Task: estimate the r2SCAN result for Cu₄Pd₁₅Rh (No. 123).
Answer: V/N 14.3 A^3/atom

Task: estimate the r2SCAN result for Ga₂CuSeS₃ (No. 1).
Answer: Cu atomic magnetic moment μ(Cu) 0.31 μB and Se atomic magnetic moment μ(Se) 0.15 μB